Calculated properties

Task: estimate the DFT-HSE06 result for TiCoAl (space group I4mm) (-0.5% uniaxial strain along [001]).
Answer: electronic DOS in a window of about ±0.2 eV centered on the Fermi energy 0.556 states/eV per atom, mean Fermi velocity ⟨vF⟩ 3.105 10⁵ m/s, energy difference ΔE with respect to the unstrained lattice 0.168 meV/atom and σ_uniaxial (tensile > 0) -0.769 GPa